DFT results

BiLa<sub>4</sub>SbS<sub>4</sub> [P4/mmm] was studied in MACE-MPA-0 (machine-learned potential), where its volume equals 30.4 Å³ per atom.